DFT results

Task: estimate the DFT-PBE result for Ru$_{4}$Co in #166.
Answer: net magnetic moment μ 0.30 Bohr magnetons per atom

Q: What does DFT-PBE give for CdMnTi$_{2}$O$_{6}$ in #146 (+1.5% biaxial strain in the (0001) plane)?
A: The net magnetic moment μ is 0.50 Bohr magnetons per atom.

Task: estimate the AM05 result for GeNi$_{2}$O$_{4}$ in #227.
Answer: net magnetic moment μ 0.57 Bohr magnetons per atom

Task: estimate the DFT-PBE result for Sr$_{2}$SbVO$_{6}$ in #6 (-1% uniaxial strain along [100]) (remark: doubtful: the k-mesh, or the interpolation on it, may be too coarse).
Answer: net magnetic moment μ 0.07 Bohr magnetons per atom